Within HSE, the rubidium palladium hydride Rb2PdH6 (space group Fm-3m) (under biaxial strain of -0.5% in the (001) plane) (remark: doubtful) is found to have a hole effective mass (harmonic mean over directions) of 3.799 m_e.
TiNbSe2Te2 (space group P3m1) (using the HfNbSe2Te2 cell parameters) was studied in LDA, where its near-Fermi-level density of states (DOS, window half-width ≈ 0.2 eV) equals 0.659 states/eV per atom.
Within GGA-PBEsol, the Co-Al-Sn compound Co2AlSn2 (space group P-3m1) (remark: without LO-TO splitting) is found to have an ω_max(Γ) of 303 cm-1.
Within HSE, Te2SeSO8 (space group Cm) (-2.4% uniaxial strain along [100]) is found to have a computed minimum direct energy gap of 4.444 eV, a strain-induced change in total energy of 2.778 meV atom⁻¹ and a tension-positive uniaxial stress of -2.049 GPa.
TiNbCo2Cu (space group Ama2) was studied in r²SCAN, where its near-Fermi-level density of states (DOS, window half-width ≈ 0.4 eV) equals 0.773 states/eV per atom.
Within r²SCAN, Li2CdSTe (space group P3m1) (under biaxial strain of +4.5% in the (0001) plane) is found to have a strain-induced change in total energy of 18.93 meV atom⁻¹ and an average in-plane normal stress (+ tensile, − compressive) of 2.826 GPa.
Sn3HfS3Se5 (space group P3m1) was studied in HSEsol, where its computed bandgap energy equals 1.27 eV.
Within GGA-PBEsol, the copper indium tin antimonide Cu4InSn2Sb (space group Pmm2) is found to have a crystallographic density D_x of 8.505 g/cc, a mean NN distance of 2.575 Å, an a-axis length of 3.733 Å, a b of 4.027 Å, a c of 9.457 Å and a mean distance d_avg of the 9 nearest atoms from the Cu site of 2.716 Å.